formula & system & method & remark & initial-state N 1s core-level binding-energy shift relative to the perfect crystal (single atom 3.5 Å from the defect center, lower value of the 2 inequivalent sites at that distance) [eV] & N 1s BE shift vs. defect-free bulk in the initial-state approximation (single atom 3.5 Å from the defect centre, higher-valued of 2 environments at this distance) [eV] \\
\hline
wurtzite AlN & boron dopant on an aluminum site paired with a beryllium dopant on an aluminum site (B$_{\mathrm{Al}}$–Be$_{\mathrm{Al}}$), charge -1 & r2SCAN meta-GGA & such values missed their lab check & -0.63 & -0.57 \\